DFT results

CuAl0.5Ga0.5Se2 [I-42d], random mixed crystal / HSE06 / computed VBM–CBM gap: 1.75 eV; vs expt.: undoped CuAl0.5Ga0.5Se2 (alloy): band gap = 2.21 eV (single crystal, 10 K, from A exciton series, wavelength-modulated reflectivity)
monoclinic ordered Hf0.5Zr0.5O2 [Pc], La–La complex (La(Hf)–La(Hf)), ordered mixed crystal / PBE0 (remark: the host may rearrange around La_Hf–La_Hf(0); La_Hf–La_Hf can rearrange into a lower defect) / metastable donor level (0/1+) above Ev: 0.92 eV
monoclinic BaP2 [P21/c], neutral P vacancy (V(P)), in the phosphorus-rich limit, 4e position at fractional coordinates 0.32, 0.63, 0.97 / r2SCAN+rVV10 / defect formation energy: 1.21 eV
tetragonal MgCdGe2As4 [I-4], Li dopant on a Mg site (Li(Mg)), in the growth limit that most favours this defect / r2SCAN+rVV10 with HSE06 band edges / defect formation energy at the valence band maximum (q = 0): 1.05 eV / defect formation energy at the valence band maximum (q = -1): 1.08 eV
rhombohedral Zr6ON [R32], (10-11) surface, terminated by a half layer of Zr over N, Zr and Zr / r²SCAN / WF: 3.17 eV
hexagonal SrCuSb [P63/mmc], Mg dopant on a Cu site (Mg(Cu)), in the growth limit that most favours this defect / r2SCAN+rVV10 with HSE06 band edges / defect formation energy with EF halfway between the VBM and CBM: 1.28 eV
CaLu1.75Al0.25O4 [Pnma], random mixed crystal / HSE06 / computed E_gap with SO coupling: 5.21 eV / computed bowing parameter b of the energy gap: 1.09 eV / band gap bowing with SOC: 1.22 eV
orthorhombic CaCo2O4 [Pnma], La dopant on a Ca site (La(Ca)) / r2SCAN with HSE06 band edges (remark: further charges may be stable) / FWHM at 300 K of the luminescence from hole capture by a centre of charge 0: 0.35 eV
B4 ZnO, Li–Al complex (Li(Zn)–Al(Zn)) / HSE06 / total magnetic moment in charge state 0: 0 μB
SiC, Zr migration by the interstitial mechanism, 3C, charge +2 / RPA+ on HSE06's orbitals (remark: If the spin changes on the way, to 2 unpaired electrons, the barrier in r2SCAN could be as low as 1.84 eV; HSE06's own value at that k-point differs by 0.58 eV from that with the cell's usual sampling, so the defect's levels disperse or its state differs; this method missed its lab check) / energy barrier for migration in three dimensions: 1.87 eV
Pr2Be2GeO7 [P-421m], (201) surface, ending in 2 O over O / r²SCAN / γ_surf: 1.22 J m-2
rhombohedral NaNbN2 [R-3m], (10-17) surface, terminated by a half layer of Na over N / r²SCAN / computed E_gap at the surface: 1.32 eV